- Ir8SiO15 (space group P1), dopants on mutually distant sites: r2SCAN (remark: doubtful: it includes the strain energy of another functional's geometry) interaction energy of the pair (negative for attraction) -0.441 eV